Computed values

* Mo-on-Si substitution near the interface between an amorphous SiO2 overlayer and a MoS2 monolayer, 3.1 Å into the amorphous SiO2 from interface 2, at a site bonded to 4 O: HSE06+D3(BJ) (remark: one site in one model; one charge is only metastable; includes a wider rearrangement of the stack; the defect moves or rebonds away from this site; not converged with the cell's size; this method missed its lab check; includes rebonding) ε_vert(-1 → 0) − E_VBM(monolayer MoS2) 0.60 eV, relaxation energy after the vertical transition from charge -1 to 0 2.29 eV, ΔQ (0/-1) 9.2 amu^½ Å